Simulation summary

MACE-MPA-0 (machine-learned potential) predicts that Ga2B3NP4 (#160) (remark: doubtful: it relaxed to a cell whose proportions differ from the given one's by over 8%) has a lowest optical phonon frequency at Γ (imaginary shown as negative) of -160.1 cm⁻¹.
GGA-PBEsol predicts that Mg2NaAlSe4 (#121) has a lowest optical phonon frequency at Γ (imaginary shown as negative) of 62.58 cm⁻¹, an average electronic part of the relative permittivity of 4.758, a directionally averaged long-wavelength refractive index of 2.181 and a double refraction (n_e − n_o) of 0.022.
GGA-PBEsol gives Y6O3N2 (#12) a lowest optical phonon frequency at Γ (imaginary shown as negative) of 146.8 cm⁻¹.
GGA-PBEsol gives WMoO5 (Pmma) a lowest optical phonon frequency at Γ (imaginary shown as negative) of -332.4 cm⁻¹.
MACE-MPA-0 (machine-learned potential) predicts that Ni13CoIr2 (#123) has a lowest optical phonon frequency at Γ (imaginary shown as negative) of -107.5 cm⁻¹.
HSE gives ZrNbN (#129) a lowest optical phonon frequency at Γ (imaginary shown as negative) of 143.0 cm⁻¹.
MACE-MPA-0 (machine-learned potential) predicts that V4N (#221) has a lowest optical phonon frequency at Γ (imaginary shown as negative) of 129.5 cm⁻¹.
EAM (force field) gives Co2Ag2Cu3 (R3m) a lowest optical phonon frequency at Γ (imaginary shown as negative) of 38.27 cm⁻¹.